Crystal; Symmetry; Theory; Enthalpy of formation [eV/atom]
Gd3LuO14Ti4; R-3m; r²SCAN; -3.59